Computed values

compound & system & theory & remark & result \\
\hline
atomic Cl adsorbed on Si-terminated C54-TiSi2(111) precovered with 17.6 Ti per nm² & 1.36 nm² cell & r2SCAN+rVV10//rev-vdW-DF2 & the same calculation in rev-vdW-DF2 missed its lab check on clean surfaces; the program warned about an electronic state & energy of adsorption (negative = exothermic) -5.14 eV; adsorption energy relative to that on the clean surface (positive = destabilized) -1.82 eV \\
the asymmetric 56° grain boundary (-1 1 -10)/(1 0 1) in C11b MoSi2 & - & RPBE & not checked against measurements & grain boundary energy 2.2 J/m2 \\
thermal ALD of RuSi on Ru/Si-terminated CsCl-type RuSi(110) from Ru(chd)(CO)3, then Si3H8 & doses: 10 Pa for 2 s then 100 Pa for 10 s, with 5 s purges, chd: 1,3-cyclohexadiene & a mean-field microkinetic model on optB88-vdW//rev-vdW-DF2 (worse than guessing on published processes) & this model missed its lab check; growth from the precursor alone may be false; the model has no sink for the precursor's carbon, so any that stays limits growth; no growth of RuSi, with solid SiC favoured; that may be false, as this functional puts deposition too far uphill & net growth per cycle (GPC) of Ru at 100 °C 0.00 atoms/nm²; net growth per cycle (GPC) of Si at 100 °C 0.00 atoms/nm²; net growth per cycle (GPC) of Ru at 200 °C 0.00 atoms/nm²; net growth per cycle (GPC) of Si at 200 °C 0.00 atoms/nm²; net growth per cycle (GPC) of Ru at 300 °C 0.058 atoms/nm²; net growth per cycle (GPC) of Si at 300 °C 0.087 atoms/nm² \\
methylated amorphous SiO2 (a model of SiOCH), with 2.8 Si-CH3 and 1.4 OH per nm² & reaction O-H* + Ru(EtCp)2 → O-Ru(EtCp)* + EtCpH (Ru(EtCp)2 = bis(ethylcyclopentadienyl)ruthenium) at a full inhibitor layer of butyl(dimethylamino)dimethylsilane (bound by SiMe2(nBu)(NMe2) + H* → SiC6H15* + C2H7N; 0.7 per nm²), 1.45 nm² cell, gas at 10 Pa & transition-state theory on HSE06-D3(BJ)//r2SCAN+rVV10 & not checked against measurements; one patch of a glass that a learned potential made; the slab may have a lower form; with estimated vibrations & Arrhenius activation energy of the surface reaction starting from the adsorbed state at 250 °C 2.79 eV; log10(k/s⁻¹) from the adsorbed state at 250 °C -13.6; log10 of the backward rate constant (s⁻¹) at 250 °C 7.5; E$_a$ for desorption of the gaseous product (Arrhenius, 250 °C) 1.33 eV; log10 of the desorption rate constant of the gaseous product in s⁻¹ at 250 °C 6.4; log10 of the reactive uptake coefficient at 250 °C -26.6 \\
(111) face of bare gold & ordered monolayer of the phosphonic acid C10H6F17O3P (R-PO(OH)2 → RPO3H* + ½ H2, R = 1H,1H,2H,2H-perfluorodecyl), 2.75 molecules per nm², 1 per cell & rev-vdW-DF2 & this kind of calculation missed its lab check; such tilts were far too large; without the herringbone reconstruction & chain tilt θ$_t$ away from the perpendicular to the surface 49 degrees \\
polar orthorhombic (Pca2_1) HfO$_2$, Al on 6.25% of cation sites, Sc on 6.25% of cation sites, compensating O vacancies on 3.12% of O sites & stress-free, one quasi-random Hf28Al2Sc2O62 cell & r2SCAN+rVV10 & - & mean Born charge of aluminum 3.25 e; mean Born charge of hafnium 5.13 e; mean Born charge of scandium 3.97 e; mean Born charge of oxygen -2.55 e \\
exchange reaction SiF$_4$(g) + Si$_2$H$_6$(g) → SiHF$_3$(g) + SiH$_3$SiH$_2$F(g) & - & PW6B95-D3(BJ)//ωB97X-D3(BJ) & not checked against measurements & enthalpy change from reactants to products at 298 K 25.8 kJ mol⁻¹ \\
the gas-phase ion-pair formation e⁻ + Si(OH)3(OEt) → Si(OH)3⁻ + OEt⁺ (rearranged) + e⁻ & - & CCSD(T)//ωB97X-D3(BJ) & not checked against measurements & reaction threshold energy from thermochemistry at 0 K 10.36 eV \\
gas-phase dissociative electron attachment e⁻ + AlMe2(NiPr2) → AlMe(NiPr2)⁻ + CH3 & - & ωB97M-V//ωB97X-D3(BJ) & not checked against measurements & reaction threshold energy from thermochemistry at 0 K 2.63 eV \\
(0001) slab in vacuum with 10 cation layers cleaved from bulk wurtzite AlN (space group P6_3mc) & 2×2 cell, with 3 × (F⁻ added on the positive face and H⁺ added on the negative face) per 33 Å² cell & r2SCAN+rVV10 & not checked against measurements & average cation Bader charge in cation layer 7 (counted from the positive polar surface) 2.41 e; average cation Bader charge in cation layer 8 (counted from the positive polar surface) 2.41 e; average cation Bader charge in cation layer 9 (counted from the positive polar surface) 2.41 e; average cation Bader charge in cation layer 10 (counted from the positive polar surface) 2.41 e \\
gas-phase reaction HfCp2Cl2 → HfCpCl2 + Cp & - & a collision-limit estimate on CCSD(T)//PBE0-D3(BJ) & not checked against measurements & log₁₀ of the upper-bound high-pressure-limit rate coefficient in s⁻¹ at 200 °C -21.9; log₁₀ of the upper-bound high-pressure-limit rate coefficient in s⁻¹ at 300 °C -14.5; log₁₀ of the upper-bound high-pressure-limit rate coefficient in s⁻¹ at 400 °C -9.3 \\
gaseous Hf(NCO)3 & name: tris(isocyanato)hafnium & ωB97M-V//ωB97X-D3(BJ) & - & weight of Hf-centered 5d orbitals in the relaxed anion's excess-electron orbital 50 %; weight of Hf-centered 6s orbitals in the relaxed anion's excess-electron orbital 44 %; weight of the relaxed anion's excess-electron orbital outside the span of the occupied free-atom shells 5 %; RMS radius of the excess-electron orbital in the relaxed anion 2.0 angstrom \\
amorphous Ga2O3 & O atom (neighbours Ga at 1.83 Å (which has 3 O), Ga at 1.88 Å (5 O), Ga at 1.98 Å (5 O); 2.91 Å from the defect) at an O vacancy (charge +1; the missing O was bonded to 3 Ga; nearest metals Ga at 1.9 Å, Ga at 2.3 Å, Ga at 2.5 Å, Ga at 2.7 Å and Ga at 2.9 Å) & LAK on r2SCAN geometries & a learned potential made the glass; the structure isn't a minimum in HSE06; this form is never the stable one in HSE06 & s-projected atomic spin population (PAW sphere) 0.005 electrons; p contribution to the atom's net spin in its projector augmented-wave (PAW) sphere 0.064 electrons \\
reaction HCl* → Cl* + H* on Co/Si-terminated CoSi(100) precovered with 8.5 Cl per nm² & 1.17 nm² cell & optB88-vdW//rev-vdW-DF2 & the same calculation in rev-vdW-DF2 missed its lab check on clean surfaces' barriers; the surface itself rearranges & barrier height from the adsorbed reactant to the transition state 0.91 eV; transition-state energy relative to the gas-phase reactant 0.64 eV \\
gaseous n-C6H14 & name: hexane & ωB97X-D3(BJ) & - & bond distance d(C–H) 1.103 angstrom; carbon-carbon bond distance 1.528 angstrom \\
near-interface regular oxygen atom, a-HfO$_2$ on a-In$_2$O$_3$ & 0.6 Å into the amorphous In2O3 from interface 1, total charge +1, reaction: O-H → H on another O, sought towards the channel's middle & r2SCAN & one path at one site in one model; not checked against measurements & forward reaction barrier 0.58 eV; reverse barrier 0.48 eV; reaction energy, ΔE 0.09 eV \\
N_O in amorphous In-Ga oxide (In:Ga = 2:1) & at an O site originally bonded to Ga at 1.92 Å, Ga at 1.94 Å, In at 2.06 Å & HISS & a learned potential made the glass; not checked against measurements, and a related check on crystals missed; one site in one model & O vacancy filling energy relative to ½N$_2$ (q = 0 empty, q = -1 filled, E$_F$ at the CBM, negative if exothermic) 0.75 eV; O vacancy filling energy relative to ½N$_2$ (q = +2 empty, q = -1 filled, E$_F$ at the CBM, negative if exothermic) 0.92 eV \\
amorphous Al2O3 with 7.2 OH per nm² & reaction O-H* + InCp → O-In* + CpH (InCp = (cyclopentadienyl)indium), 1.11 nm² cell & HSE06-D3(BJ)//r2SCAN+rVV10 & r2SCAN+rVV10 missed its lab check on barriers; one patch of a glass that a learned potential made; the adsorbed molecule has a nearly broken bond; the slab has a lower form & barrier height measured from the adsorbed state 0.84 eV \\
bare molybdenum(110) & reaction [C4H9S]* + MoCp2H2 → H* + [C4H9S]MoH(C5H5)2* (MoCp2H2 = bis(cyclopentadienyl)dihydridomolybdenum) at a full inhibitor layer of butanethiol (bound by BuSH → C4H9S* + ½ H2; 5.9 per nm²), less one molecule per cell,, 1.54 nm² cell, gas at 10 Pa & transition-state theory on rev-vdW-DF2//r2SCAN+rVV10 & not checked against measurements; from a constrained structure, not a true saddle; the product can fall back, so it assumes a further step that takes 1 s; the top may be a constrained point on the way into the layer; with estimated vibrations & log10(r$_{net}$ / s⁻¹) per site at 150 °C, competing reactions neglected -11.5; log10(r$_{net}$ / s⁻¹) per site at 250 °C, competing reactions neglected -12.1; log10(r$_{net}$ / s⁻¹) per site at 350 °C, competing reactions neglected -12.4 \\
gaseous AlMe(OEt) & name: ethoxo(methyl)aluminium & CCSD(T)//ωB97X-D3(BJ) & not checked against measurements & IE_v 7.23 eV; AIE 6.31 eV; EA_vert 0.87 eV; adiabatic electron affinity E$_{ea}$ 1.19 eV; vertical detachment energy (VDE) of the anion 1.44 eV \\
fcc Ir(111)/NaCl-type HfN(001) (4 atomic layers)/fcc Ir(111) stack & listed from the bottom up, matched at 5:3:5 surface cells, strained by up to 2.7%, each crystal's close-packed rows turned from the last one's by 14° then 14°, the two leads aligned & r2SCAN & an idealized interface & interlayer spacing between the lower Ir and the HfN 2.66 angstrom; nearest-neighbour Ir–N spacing (minimum) between the underlying Ir and the HfN 3.19 angstrom; nearest-neighbour Ir–Hf spacing (minimum) between the underlying Ir and the HfN 2.67 angstrom \\
the gas-phase ion-pair formation e⁻ + SiH2Et → SiH2⁻ + C2H5⁺ + e⁻ & - & PBE0-D3(BJ)//ωB97X-D3(BJ) & not checked against measurements & reaction threshold energy from thermochemistry at 0 K 9.65 eV \\
bare tungsten(110) & reaction HfCp2Cl2 → C10H9Cl2Hf* + H* (by C-H scission; HfCp2Cl2 = dichlorobis(cyclopentadienyl)hafnium) at a full inhibitor layer of (dimethylamino)trimethylsilane (bound by SiMe3(NMe2) → SiC5H14N* + ½ H2; 2.0 per nm²), 1.48 nm² cell & r2SCAN+rVV10 & the inhibitors move aside, over an unknown barrier & Bader charge of the reacting C atom at the transition state -0.50 e; Bader charge of the reacting H atom at the transition state -0.09 e \\
Cl⁻ coordination to the [PbCl(H$_2$O)$_3$]⁺ cation in water, giving neutral [PbCl$_2$(H$_2$O)] with loss of 2 H$_2$O & - & PBE0-D3(BJ)/SMD//B3LYP-D4 with no outer waters & the same calculation in ωB97M-V/SMD missed its lab check; the method's mean absolute error on like measurements is 8.8 log units & lg K for complex formation at 25 °C 9.8 \\